We ran r2SCAN meta-GGA on BaCu4As2 (R-3m) and found that its ΔE_f is -0.40 eV/atom. When Ba24Bi15SbO64 (#160) is calculated with r2SCAN meta-GGA, the ΔE_f is -1.94 eV/atom. When Ba4ZrN4 (#2) is calculated with r2SCAN meta-GGA, the ΔE_f is -1.01 eV/atom. When La5NiAu2 (#55) is calculated with r2SCAN+rVV10, the ΔE_f is -0.50 eV/atom. We ran r2SCAN meta-GGA on Nb2Fe3Al (#194) and found that its ΔE_f is -0.20 eV/atom. When CsBC2F8 (#11) is calculated with r2SCAN meta-GGA, the ΔE_f is -2.16 eV/atom. When Zn15RuO16 (#1) is calculated with r2SCAN meta-GGA, the ΔE_f is -1.50 eV/atom. When tungsten dinitride (#227) is calculated with r2SCAN meta-GGA, the ΔE_f is -0.30 eV/atom. We ran r2SCAN meta-GGA on NaYAu2 (Fm-3m) (no spin) and found that its ΔE_f is -0.64 eV/atom. We ran r2SCAN meta-GGA on BaCaAg (#14) and found that its ΔE_f is -0.18 eV/atom. When beta-mercury(II) sulfide is calculated with r2SCAN+rVV10, the ΔE_f is -0.20 eV/atom. As measured, it has a formation enthalpy of -53.6 kJ/mol (metacinnabar, 298 K). When Y3Al4 (#71) is calculated with r2SCAN meta-GGA, the ΔE_f is -0.50 eV/atom. When HgCdTeS (R3m) is calculated with r2SCAN+rVV10, the ΔE_f is -0.39 eV/atom. When Ag4Ga3Sb(SO4)8 (#8) (treated as non-magnetic) is calculated with r2SCANh, the ΔE_f is -1.39 eV/atom. When Co5B2P (#140) is calculated with r2SCAN+rVV10, the ΔE_f is -0.27 eV/atom. We ran r2SCAN meta-GGA on Ag2SnTe2Se (Cmc21) and found that its ΔE_f is -0.19 eV/atom. When Sc2BiTe (Pbcm) is calculated with r2SCAN meta-GGA, the ΔE_f is -1.11 eV/atom. We ran r2SCAN+rVV10 on In7Te10 (#155) and found that its ΔE_f is -0.42 eV/atom. When La4Ir2Cl (#166) is calculated with r2SCAN meta-GGA, the ΔE_f is -1.15 eV/atom. When Mg2Si5N8 (#31) is calculated with r2SCAN meta-GGA, the ΔE_f is -1.18 eV/atom. We ran r2SCAN meta-GGA on Sr3Si4 (#71) and found that its ΔE_f is -0.48 eV/atom. We ran r2SCAN+rVV10 on SnB2O3F2 (#157) and found that its ΔE_f is -2.56 eV/atom. When Na2BiO3 (#15) is calculated with r2SCAN meta-GGA, the ΔE_f is -1.50 eV/atom. We ran r2SCAN meta-GGA on Ti35Ta (#187) (treated as non-magnetic) and found that its ΔE_f is 0.03 eV/atom.